Computed values

Crystal, Symmetry, Case, Functional, Remark, Result
Sn₂Te₂Se, -, "Br_{Se} center in a sheet, 1 of 7 replaced", PET-MAD-S 1.6 (machine-learned potential), -, substitution energy -0.52 eV
SnPtGe, F-43m, "(110) surface, 11.0 Å film", r²SCAN+SOC, doubtful, density of states within about 0.2 eV of the Fermi level 0.392 states/eV per atom
MgZrPd₂, -, "(110)-oriented slab, thickness ≈ 9 Å", r2SCAN meta-GGA, -, work function 3.91 eV
orthorhombic Hf₃ZrAu₄In₂, Amm2, -, r2SCAN meta-GGA, -, transverse speed of sound in a polycrystal 2.136 km/s; elastic Debye temperature 262.1 K
keithconnite (Pd₂₀Te₇), -, "Cl_{Te} center (12-fold site), 1 of 14 replaced", HISS, -, density of states within about 0.4 eV of the Fermi level 0.312 states/eV per atom
M-gadolinium orthotantalate, -, "Re_{Ta} center, 25% Re doping", DFT (PBEsol), doubtful, mean distance from the doped site to its 4 nearest neighbours 1.892 Å
Heusler Zr₂TiAl, -, "(110)-oriented surface, 9.5 Å thick", DFT (PBEsol), -, magnetic moment 0.08 μB/atom
tetragonal Hf₂MnB₂, P4/mbm, "(101)-oriented surface, 8.7 Å thick", DFT (PBEsol), -, density of states within about 0.2 eV of the Fermi level 0.559 states/eV per atom; spin polarisation near the Fermi level -9.39 %; largest spin moment on one atom 2.733 μB
HfNbAg, -, "(100)-oriented slab, thickness ≈ 8 Å", r2SCAN meta-GGA, -, work function 3.66 eV
tetragonal MgHf₃Pd₁₂, P4/mmm, -, OFR2, doubtful, density of states within about 0.4 eV of the Fermi level 0.400 states/eV per atom
monoclinic Sr₂PdGe₂, C2/m, "Va_{Ge}[0] center (9-fold site), 30-atom supercell", DFT (PBEsol), -, density of states within about 0.4 eV of the Fermi level 0.532 states/eV per atom
Hf2Nb3MoN6, Amm2, -, HSE06 hybrid DFT, -, density of states within about 0.4 eV of the Fermi level 0.260 states/eV per atom